DFT results

PBEsol on HSE06 geometries predicts that a nearest-neighbor O_N–v_Ga pair in GaN (charge -1, spin 1/2, about C1 symmetry, nucleus: Ga with 4 N at 1.95 to 1.96 Å, 3.49 Å from the atom with the most spin) has a C_Q(⁶⁹Ga) of 2.24 MHz and a Voronoi spin population of the atom of -0.001 electrons.